monoclinic RbTlGe2Br6 [C2/c, monoclinic] by r2SCAN+rVV10 => occupation n_4p per Rb atom 6.0, mean energy of the filled rubidium 4p states measured from the valence band edge -9.70 eV, occupation n_6s per Tl atom 2.0, mean energy of the filled thallium 6s states measured from the valence band edge -3.61 eV, occupation n_6p per Tl atom 0.8, occupation n_4s per Ge atom 1.8
UVI6 [C2/m] by r2SCAN+U+rVV10 => occupation n_6d per U atom 2.4, occupation n_5f per U atom 2.9, mean energy of the filled uranium 5f states measured from the valence band edge -0.60 eV, occupation n_3d per V atom 3.7, mean energy of the filled vanadium 3d states measured from the valence band edge -1.07 eV, occupation n_5p per I atom 5.2
orthorhombic Ca-Mg-Ir-Al compound Ca2MgIr2Al [Ibam, orthorhombic] by DFT-r2SCAN => occupation n_5d per Ir atom 8.7, normalized first moment of the occupied Ir 5d projected density of states about EF -2.03 eV, occupation n_3p per Al atom 2.2, normalized first moment of the occupied Al 3p projected density of states about EF -3.77 eV
monoclinic C5H9ClN6O2 [P2_1, monoclinic] by r2SCAN+rVV10 => occupation n_2p per C atom 2.5, mean energy of the filled carbon 2p states measured from the valence band edge -5.60 eV, occupation n_1s per H atom 0.6, mean energy of the filled hydrogen 1s states measured from the valence band edge -6.62 eV, occupation n_2p per O atom 4.1, mean energy of the filled oxygen 2p states measured from the valence band edge -4.50 eV
monoclinic TlMgMnCl5 (thallium magnesium manganese chloride) [C2/c, monoclinic] by r2SCAN+U+rVV10 => occupation n_6s per Tl atom 2.0, mean energy of the filled thallium 6s states measured from the valence band edge -2.72 eV, occupation n_6p per Tl atom 0.7, occupation n_3d per Mn atom 5.2, mean energy of the filled manganese 3d states measured from the valence band edge -2.55 eV, occupation n_3p per Cl atom 5.6
monoclinic Ba2RuO5(OH) [Cm, monoclinic] by DFT-r2SCAN => occupation n_1s per H atom 0.3, mean energy of the filled hydrogen 1s states measured from the valence band edge -5.98 eV
triclinic CsHg2AuCl8 (cesium mercury gold chloride) [P-1, triclinic] by r2SCAN+rVV10 => occupation n_3p per Cl atom 5.5, mean energy of the filled chlorine 3p states measured from the valence band edge -1.63 eV
tetragonal LaPt2SbAs [P4/nmm, tetragonal] by DFT-r2SCAN => occupation n_4p per As atom 3.5, normalized first moment of the occupied As 4p projected density of states about EF -4.37 eV
URhGe [Pnma] by DFT-r2SCAN => occupation n_6d per U atom 2.7, normalized first moment of the occupied U 6d projected density of states about EF -3.03 eV, occupation n_5f per U atom 2.9, normalized first moment of the occupied U 5f projected density of states about EF -0.78 eV, occupation n_4d per Rh atom 8.2, normalized first moment of the occupied Rh 4d projected density of states about EF -2.92 eV
NiIrO4 [P2/c] by r2SCAN+U => occupation n_3d per Ni atom 8.1, mean energy of the filled nickel 3d states measured from the valence band edge -3.29 eV, occupation n_5d per Ir atom 6.2, mean energy of the filled iridium 5d states measured from the valence band edge -4.95 eV, occupation n_2p per O atom 4.9, mean energy of the filled oxygen 2p states measured from the valence band edge -4.07 eV
RbKNa2Li12Si4O16 [I4/m] by DFT-r2SCAN => occupation n_2p per O atom 5.3, mean energy of the filled oxygen 2p states measured from the valence band edge -1.85 eV
YCu6Ga6 [Immm] by DFT-r2SCAN => occupation n_4p per Ga atom 2.4, normalized first moment of the occupied Ga 4p projected density of states about EF -3.89 eV
Y2Au6Ga [P-3m1] by DFT-r2SCAN => occupation n_4d per Y atom 2.0, normalized first moment of the occupied Y 4d projected density of states about EF -3.17 eV, occupation n_5d per Au atom 9.6, normalized first moment of the occupied Au 5d projected density of states about EF -4.88 eV, occupation n_4s per Ga atom 1.3, normalized first moment of the occupied Ga 4s projected density of states about EF -7.16 eV
orthorhombic Na2ScSbS4 [Imma, orthorhombic] by DFT-r2SCAN => occupation n_3d per Sc atom 1.6, occupation n_5s per Sb atom 1.9, mean energy of the filled antimony 5s states measured from the valence band edge -8.01 eV, occupation n_5p per Sb atom 2.2, occupation n_3p per S atom 4.9, mean energy of the filled sulfur 3p states measured from the valence band edge -2.80 eV
monoclinic CmCO [C2/m, monoclinic] by DFT-r2SCAN => occupation n_2p per O atom 4.8, mean energy of the filled oxygen 2p states measured from the valence band edge -2.81 eV
Ba2ZnAlF9 [Pnma] by DFT-r2SCAN => occupation n_2p per F atom 5.8, mean energy of the filled fluorine 2p states measured from the valence band edge -2.25 eV
orthorhombic TiGeTe3 [Pnma, orthorhombic] by r2SCAN+rVV10 => occupation n_3d per Ti atom 2.8, normalized first moment of the occupied Ti 3d projected density of states about EF -2.54 eV, occupation n_4s per Ge atom 1.8, normalized first moment of the occupied Ge 4s projected density of states about EF -7.68 eV, occupation n_4p per Ge atom 2.2, occupation n_5s per Te atom 1.8
La2Zn2Sn [P4/mbm] by DFT-r2SCAN => occupation n_5d per La atom 2.5, normalized first moment of the occupied La 5d projected density of states about EF -1.73 eV, occupation n_4f per La atom 0.1, normalized first moment of the occupied La 4f projected density of states about EF -1.25 eV, occupation n_3d per Zn atom 9.9, normalized first moment of the occupied Zn 3d projected density of states about EF -7.42 eV
triclinic C8H8N8O7 [P-1, triclinic] by r2SCAN+rVV10 => occupation n_2p per N atom 2.7, mean energy of the filled nitrogen 2p states measured from the valence band edge -5.97 eV
tetragonal YCu2Ge2 (yttrium copper germanide) [P4/nmm, tetragonal] by DFT-r2SCAN => occupation n_4d per Y atom 2.2, normalized first moment of the occupied Y 4d projected density of states about EF -2.77 eV, occupation n_3d per Cu atom 9.7, normalized first moment of the occupied Cu 3d projected density of states about EF -3.69 eV, occupation n_4s per Ge atom 1.5, normalized first moment of the occupied Ge 4s projected density of states about EF -8.99 eV
orthorhombic SrMg2ZnF8 (strontium magnesium zinc fluoride) [Cmmm, orthorhombic] by DFT-r2SCAN => occupation n_3d per Zn atom 10, mean energy of the filled zinc 3d states measured from the valence band edge -2.44 eV, occupation n_2p per F atom 5.8, mean energy of the filled fluorine 2p states measured from the valence band edge -1.85 eV
ZrCuAu [P-6m2] by DFT-r2SCAN => occupation n_4d per Zr atom 3.3, normalized first moment of the occupied Zr 4d projected density of states about EF -2.13 eV, occupation n_3d per Cu atom 9.7, normalized first moment of the occupied Cu 3d projected density of states about EF -2.84 eV, occupation n_5d per Au atom 9.6, normalized first moment of the occupied Au 5d projected density of states about EF -5.23 eV
tetragonal Mg-In-Ga compound Mg2InGa9 [P4/mmm, tetragonal] by DFT-r2SCAN => occupation n_4p per Ga atom 2.0, normalized first moment of the occupied Ga 4p projected density of states about EF -3.97 eV
orthorhombic Ca-Au-Ga compound Ca2Au3Ga [Pmm2, orthorhombic] by DFT-r2SCAN => occupation n_5d per Au atom 9.8, normalized first moment of the occupied Au 5d projected density of states about EF -4.65 eV, occupation n_4s per Ga atom 1.5, normalized first moment of the occupied Ga 4s projected density of states about EF -6.31 eV, occupation n_4p per Ga atom 2.7, normalized first moment of the occupied Ga 4p projected density of states about EF -2.48 eV
hexagonal Ba2Au2BiSb (barium gold bismuth antimonide) [P-6m2, hexagonal] by r2SCAN+rVV10 => occupation n_6p per Bi atom 4.4, normalized first moment of the occupied Bi 6p projected density of states about EF -2.65 eV, occupation n_5s per Sb atom 1.8, normalized first moment of the occupied Sb 5s projected density of states about EF -9.70 eV, occupation n_5p per Sb atom 4.4, normalized first moment of the occupied Sb 5p projected density of states about EF -2.78 eV
rhombohedral SrHfAs2 (strontium hafnium arsenide) [R-3m, rhombohedral] by DFT-r2SCAN => occupation n_5d per Hf atom 2.7, occupation n_4s per As atom 1.6, normalized first moment of the occupied As 4s projected density of states about EF -10.56 eV, occupation n_4p per As atom 4.3, normalized first moment of the occupied As 4p projected density of states about EF -2.49 eV
defect chalcopyrite HgAl2Se4 by DFT-r2SCAN => occupation n_5d per Hg atom 10, mean energy of the filled mercury 5d states measured from the valence band edge -6.02 eV, occupation n_3p per Al atom 1.7, occupation n_4p per Se atom 4.7, mean energy of the filled selenium 4p states measured from the valence band edge -1.94 eV
hexagonal RbAmO2 (rubidium americium oxide) [P6_3/mmc, hexagonal] by DFT-r2SCAN => occupation n_4p per Rb atom 5.9, normalized first moment of the occupied Rb 4p projected density of states about EF -12.96 eV, occupation n_6d per Am atom 1.2, normalized first moment of the occupied Am 6d projected density of states about EF -4.48 eV, occupation n_5f per Am atom 6.3, normalized first moment of the occupied Am 5f projected density of states about EF -1.28 eV
monoclinic Ni-Pt-Zn compound NiPt3Zn [C2/m, monoclinic] by DFT-r2SCAN => occupation n_3d per Ni atom 8.8, normalized first moment of the occupied Ni 3d projected density of states about EF -1.92 eV, occupation n_5d per Pt atom 9.1, normalized first moment of the occupied Pt 5d projected density of states about EF -3.42 eV, occupation n_3d per Zn atom 10, normalized first moment of the occupied Zn 3d projected density of states about EF -7.34 eV
Ba4MgAu3 [Pmm2] by DFT-r2SCAN => occupation n_5p per Ba atom 6.0, normalized first moment of the occupied Ba 5p projected density of states about EF -14.38 eV, occupation n_5d per Au atom 9.9, normalized first moment of the occupied Au 5d projected density of states about EF -4.58 eV
orthorhombic Ba-Zn-Bi compound Ba2ZnBi2 [Ibam, orthorhombic] by r2SCAN+rVV10 => occupation n_5p per Ba atom 6.0, mean energy of the filled barium 5p states measured from the valence band edge -13.89 eV, occupation n_3d per Zn atom 10, mean energy of the filled zinc 3d states measured from the valence band edge -7.42 eV, occupation n_6s per Bi atom 1.8, mean energy of the filled bismuth 6s states measured from the valence band edge -10.36 eV
HfNiPt6 [P4/mmm] by DFT-r2SCAN => occupation n_5d per Hf atom 2.9, normalized first moment of the occupied Hf 5d projected density of states about EF -3.87 eV, occupation n_3d per Ni atom 8.6, normalized first moment of the occupied Ni 3d projected density of states about EF -2.23 eV, occupation n_5d per Pt atom 9.0, normalized first moment of the occupied Pt 5d projected density of states about EF -3.56 eV